Task: estimate the PBE0-D3(BJ)/SMD//B3LYP-D4 with 12 explicit outer waters result for the substitution step from [TeOF₂(OH)₃]⁻ to [TeOF₃(OH)₂]⁻ in water (HF consumed, H₂O released) (remark: not checked against measurements, and ωB97M-V/SMD's mean absolute error on binding constants is 1.8 log units).
Answer: base-10 logarithm of the equilibrium constant at 25 °C 2.3